DFT results

| Crystal | Symmetry | System | Theory | Remark | Result |
|---|---|---|---|---|---|
| amorphous CaMgSi2O6 | - | one Ar atom | transition-state theory on rev-vdW-DF2 on r2SCAN+rVV10 geometries | not checked against measurements; a learned potential made the glass; uncertain by an order of magnitude or more; a real film may be far more permeable; in some cells a lower path may be missing, or the top is approximate, as no saddle converged | log10 of the permeability coefficient in mol/(m·s·Pa) at infinite dilution and 25 °C, median over 5 simulation cells -56.1; log10 of the permeability coefficient in mol/(m·s·Pa) at infinite dilution and 200 °C, median over 5 simulation cells -40.6; log10 of the permeability coefficient in mol/(m·s·Pa) at infinite dilution and 400 °C, median over 5 simulation cells -32.8; log10 of the permeability coefficient in mol/(m·s·Pa) at infinite dilution and 900 °C, median over 5 simulation cells -24.9 |
| CHOH on Rh(111) with 1.3 hfac nm⁻² preadsorbed | - | 1.57 nm² cell, hfac: hexafluoroacetylacetonate | optB88-vdW//rev-vdW-DF2 | the same calculation in rev-vdW-DF2 missed its lab check on clean surfaces; the clean surface's cell may differ in width | change in E_ads with respect to the pristine surface (positive = less strongly bound) -0.24 eV |
| BF3 adsorbed on fluorinated rutile SnO2(110), with 4.7 terminal F and 4.7 bridging F per nm² | - | coverage 0.78 per nm², intact | r2SCAN+rVV10 | - | adsorbate net charge from Bader analysis -0.01 e; vacuum-level change caused by the adsorbate 0.10 eV |
| ZrN | Fm-3m | under a constant hydrostatic pressure of 4 GPa, in tension along [111], other stresses relaxed, stress and strain counted from the hydrostatic state | RPBE | past the first instability in r2SCAN | tensile Cauchy stress σ at a strain of 22.5% 63.6 GPa; tensile Cauchy stress σ at a strain of 25% 68.8 GPa; tensile Cauchy stress σ at a strain of 27.5% 73.5 GPa; tensile Cauchy stress σ at a strain of 30% 77.6 GPa; tensile Cauchy stress σ at a strain of 32.5% 81.2 GPa; tensile Cauchy stress σ at a strain of 35% 84.2 GPa |
| monoclinic HfO2 | P21/c | Si on Hf's site next to a vacancy of O, on the O site with 3 Hf neighbours at a mean 2.08 Å, net spin 0 μB at charge -2 and 1 μB at charge -3, in a metastable form at charge -2 | HSE | it has rearranged away from the named sites; one charge is never the lowest (negative U); the host also self-traps holes; such values missed their lab check | full width at half maximum of the emission band at 0 K for hole capture at charge -3 0.42 eV |
| Al(CH₃)ClF on aluminum-terminated D0₂₃-structured ZrAl₃(110) | - | - | optB88-vdW//rev-vdW-DF2 | the same calculation in rev-vdW-DF2 missed its lab check on binding energies | ΔG of adsorption at 200 °C and a pressure of 10 Pa, harmonic adsorbate model -0.66 eV; ΔG of adsorption at 300 °C and a pressure of 10 Pa, harmonic adsorbate model -0.39 eV; ΔG of adsorption at 400 °C and a pressure of 10 Pa, harmonic adsorbate model -0.13 eV |
| transition state of the second step of aqueous silicon–nitrogen bond cleavage by H₂PO₄⁻ in the silicon nitride model compound Si(NHSiH₃)F₂–NHSiH₃ | - | 3 further explicit waters, etchant at 1 mol/L, associative path; at this point: 2 H transfers | ωB97M-V/SMD//B3LYP-D4 | - | Wiberg index of the scissile Si–N bond to the leaving group 0.61; intrinsic atomic orbital (IAO) charge on the Si center 1.87 e; charge of the departing N atom in the intrinsic atomic orbital basis -1.08 e |
| H2O/2OH defect from one additional water molecule in amorphous In-Ga-Zn-O (cation composition 2:1:2) | - | at a site beside a void where it rests at charge 0 as two hydroxyls, with O bonded to Ga at 1.85 Å, Zn at 1.97 Å, and O bonded to Zn at 2.01 Å, In at 2.13 Å | r²SCAN | a learned potential made the glass; not checked against measurements, and a related check on crystals missed; one site in one model | dissociation energy ΔE_diss (intact molecule → two hydroxyls) -0.47 eV |
| (10-11) face of ruthenium with one fluorine atom incorporated substitutionally in its first atomic layer | - | F relaxes off the site | RPBE on rescaled rev-vdW-DF2 geometries | the same calculation in rev-vdW-DF2 missed its lab check on pure metals | substitution energy of F for Ru (F referenced to gas-phase HF minus ½ H₂, Ru to solid Ru) 0.35 eV; ΔE_seg (this site minus the equivalent site at 4.4 Å depth) -4.33 eV |
| surface step TaBr₅* + H* → TaBr₄* + HBr* on the Si-terminated TaSi₂(10-12) surface carrying 13.8 preadsorbed H per nm² | - | 1.53 nm² cell | RPBE//rev-vdW-DF2 | the barrier may be too high, as the path starts above the reactants' lowest state; the layer rearranges into a higher form than its reference, and a lower one may exist; it binds differently on the clean surface | difference in gas-referenced transition-state energy between the covered and clean surfaces (covered − clean) 1.12 eV |
| α-Al₂O₃ | - | Co_Al center, charge -1, spin 3/2, about C3 symmetry, nucleus: Al with 6 O at 1.89 to 1.93 Å, 2.7 Å from the atom with the most spin | PBEsol on HSE06 geometries | - | ²⁷Al CQ 1.23 MHz; atomic spin population (Voronoi partitioning) 0.000 electrons |
| initially bare Au(100), after adsorbing 5.9 F per nm² | - | removal of one surface atom as AuF3(g), 1.34 nm² cell | RPBE//r2SCAN+rVV10 | not checked against measurements; an upper bound | energy of removal at the most favourable site found, using surface ligands where any are needed 2.00 eV |
| Mn at the Σ3 (112)[1-10] symmetric tilt grain boundary in fcc Ir | - | substituting for Ir, 5.52 solute atoms per nm² | PBEsol + Landauer transport | the same calculation in r2SCAN missed its lab check on pure metals' clean boundaries; what a magnetic solute adds depends strongly on the functional; may not be converged | AR_↑ 1.21 fΩ m²; spin-resolved specific resistance (spin down) 1.79 fΩ m² |
| amorphous hydrogenated silicon-rich nitride (SiN:H) with 13 atomic percent hydrogen (simulation cell Si₅₂N₅₆H₁₆) | - | reaction Si-Si + NH3 → Si-NH2 + H-Si of one molecule with one Si-Si bond, at one 2.36 Å bond picked as typical, with the attacked Si bonded to 1 H, 2 N and 1 Si, and the leaving Si to 3 N and 1 Si at angles of 104°, 107° and 116° to the bond | r2SCAN+rVV10 | the glass is a bond-switching model | zero-point energy correction to the pre-reaction complex energy (relative to the free gas and the empty glass) 0.15 eV; ZPE correction to the barrier measured from the separated reactants (free gas and empty glass) -0.01 eV; ΔE_ZPE for the reaction (starting from the free gas and the empty glass) 0.06 eV |
| the aqueous oxidation of the Si-Ge bond of Si(GeH3)3-GeH3 (a cluster model of SiGe) by H2O2 with HCl | - | 3 further explicit waters, etchant at 1 mol/L, its parts already together, one-step oxidation | ωB97M-V/SMD//B3LYP-D4 | this method missed its lab check; the change with temperature is unreliable; probably too high, as this functional overestimates saddles with a long O-O bond; ωB97M-V's barriers for Ge and SiGe are far above those from measured etch rates | overall free-energy barrier ΔG‡ (80 °C, largest climb from the reactants or any earlier minimum) 161.3 kJ/mol; log10(k_Eyring/s⁻¹) per bond at 80 °C with 1 mol/L pre-associated etchant -11.0 |
| Zn₇MgSe₈ | F-43m, cubic | Asᵢ center, an ordered alloy, in the growth that favours it most, with chemical potentials relative to the elements of 0 eV for As | r2SCAN with HSE06 band edges | a lower state may be missing; the guest may have taken a host atom's site; an unsure finite-size correction; not checked against measurements | formation energy in the +3 charge state with the Fermi level at the valence band maximum 1.24 eV |
| hydroxylated h-La₂O₃(0001) (10.0 OH nm⁻²) | - | band of the antisymmetric La-O stretch of O bonded to three La and Mo (mixed with the bend of OH bonded to three La; skeletal bend at Mo bonded to Cl and four O; one mode per cell) at the reacting site after the step O-H* + MoO2Cl2 → O-MoO2Cl* + HCl, 1.2 nm² cell | r2SCAN+rVV10 | not checked against measurements; one of several forms of this termination; the product may have lower forms; less sure, as it couples to atoms that were held | IR intensity per cell with the field normal to the surface 0.0 km/mol |
| alpha-TeO2 | P41212 | Er on Te's site | HSE | not checked against measurements | minimum stable charge q_min -1 e |
| In-Ga-O in the amorphous phase (In:Ga at. ratio 2:1) | - | O atom (bonded to 3 In at 2.03 to 2.13 Å), defect-free, quenched sample 8 | LAK on r2SCAN geometries | such values missed their lab check; a learned potential made the glass | ¹⁷O quadrupole coupling C_Q (eQV_zz/h) 4.49 MHz |
| AlCo | Pm-3m, cubic | He bound to the Al vacancy, He next to 8 Co and 6 Al, including the vacancy's formation, He taken from He gas, removed Al referred to the pure element | RPBE on rescaled r2SCAN geometries | not checked against measurements; run without spin, though r2SCAN would give the crystal moments | dissolution energy neglecting zero-point vibrations 4.88 eV; E_sol incl. r2SCAN ZPE 4.97 eV |
| magnesium-doped wurtzite ZnS (16.7% of cation sites) | - | stress-free, one quasi-random Zn40Mg8S48 cell, lowest unconstrained path found for polarization reversal in 48 formula units | r2SCAN+rVV10 | - | transition-state volume per cation 40.63 Å³; c/a ratio at the transition state 1.636; theoretical bandgap (at the transition state) 2.86 eV |
| IrSi | Pnma, orthorhombic | Ti_Ir center | r²SCAN | not checked against measurements | defect formation energy of dissolved Ti, chemical potentials fixed by bulk Ti and bulk Ir -0.02 eV |
| anatase TiO₂:Mg,Sb (2 Mg and 4 Sb at Ti sites, 12-formula-unit cell) | - | lowest arrangement found, stress-free, space group P-1, the ideal anatase cell's axes a ≤ b | PBEsol on r2SCAN+rVV10 geometries | not checked against measurements | average magnesium Born charge along a 2.51 e; mean magnesium dynamical effective charge along the b axis 2.21 e; avg. Mg Born effective charge (BEC, cc component) 2.40 e; average titanium Born charge along a 5.08 e; mean titanium dynamical effective charge along the b axis 5.83 e; avg. Ti Born effective charge (BEC, cc component) 5.07 e |
| IrO₂ | P4₂/mnm, tetragonal | Pt impurity, rich limits set by the pure elements or spontaneous vacancies, ignoring other compounds | PBEsol on r2SCAN geometries | not checked against measurements; this route is in doubt | equilibrium interstitial diffusion activation energy Q in the Ir-rich limit, measured from its lowest-energy site 5.67 eV; equilibrium interstitial diffusion activation energy Q in the O-rich limit, measured from its lowest-energy site 8.33 eV |